Crystal & Method & Remark & μ$_{spin}$, net, at charge +2 [μ_B] & Nearest-neighbour Sb–S distance in charge state +2 [angstrom] & Sb height above the top atomic layer in charge state +2 [angstrom] & Q$_{B}$(Sb) at q = +2 [e] & μ$_{spin}$, net, at charge +1 [μ_B] & Nearest-neighbour Sb–S distance in charge state +1 [angstrom] \\
\hline
Sb_ad on free-standing ML GaS & HSE06 & such sites, shapes and spins missed their lab check & 1 & 2.51 & 1.80 & 1.04 & 2 & 2.49 \\